DFT results

Formula, Method, Remark, Harmonic heat capacity (500 K) [J/(g K)], Harmonic heat capacity (600 K) [J/(g K)]
a-Sb44Te56 (at.%), r2SCAN+rVV10, a learned potential made the glass, 0.198, 0.198